Computed values

Sr2NaLaIr (P4/mmm)
functional: hybrid DFT (HSE06)
density of states within about 0.2 eV of the Fermi level: 0.511 states/eV per atom
shear modulus (Hill average): 15.64 GPa
Young's modulus (Hill average): 39.89 GPa
elastic constant C11: 47.34 GPa
elastic constant C12: 11.00 GPa
elastic constant C13: 18.10 GPa

MoWSe6 (P4/n)
functional: hybrid DFT (HSE06)
remark: without LO-TO splitting
top optical phonon: 405 cm⁻¹

YSc2 (P6/mmm)
functional: MACE-MPA-0 (machine-learned potential)
energy of formation: 0.07 eV per atom

La2InAl (P4/mmm)
functional: DFT (PBEsol)
elastic Debye temperature: 224.3 K